gallium mononitride (GaN), F-H pair (F(i)–H(i)), charge +1, spin 1/2, about C1 symmetry, nucleus: F with 2 Ga at 1.88 to 1.91 Å and 1 N at 2.07 Å, part of the defect, 2.07 Å from the atom with the most spin
functional: r2SCAN on HSE06 geometries
remark: a lower, rearranged state exists; in a test radical the isotropic part was over 25% off the all-electron value
¹⁹F isotropic hyperfine interaction A_iso: 530 MHz
¹⁹F dipolar hyperfine coupling T (A∥ = A_iso + 2T): 182 MHz

m-hafnium dioxide, F-H pair (F(i)–H(i)), charge +1, spin 1/2, about C1 symmetry, nucleus: F with 2 O at 2.12 to 2.29 Å and 3 Hf at 2.22 to 2.48 Å, part of the defect, 2.12 Å from the atom with the most spin
functional: r2SCAN on HSE06 geometries
remark: in a test radical the isotropic part was over 25% off the all-electron value
¹⁹F isotropic hyperfine interaction A_iso: 335 MHz
¹⁹F dipolar hyperfine coupling T (A∥ = A_iso + 2T): 161 MHz

4H-carborundum (space group P63mc), F-P pair (F(C)–P(Si)), 4H polytype, charge +1, spin 1/2, on the hexagonal site of Si and the quasi-cubic site of C, about C1 symmetry, nucleus: F with 2 Si at 1.77 Å, part of the defect, 2.58 Å from the atom with the most spin
functional: PBEsol on HSE06 geometries
remark: in a test radical the isotropic part was over 25% off the all-electron value
¹⁹F isotropic hyperfine interaction A_iso: 390 MHz
¹⁹F dipolar hyperfine coupling T (A∥ = A_iso + 2T): 32.3 MHz

alpha-quartz SiO2 (space group P3221), Ge on Si's site next to interstitial F, charge 0, spin 1/2, about C1 symmetry, nucleus: F with 1 Ge at 1.82 Å and 1 O at 2.02 Å, part of the defect, 2.02 Å from the atom with the most spin
functional: PBEsol on HSE06 geometries
remark: HSE06, which gave the structure, may spread the hole too far; in a test radical the isotropic part was over 25% off the all-electron value
¹⁹F isotropic hyperfine interaction A_iso: 163 MHz
¹⁹F dipolar hyperfine coupling T (A∥ = A_iso + 2T): 504 MHz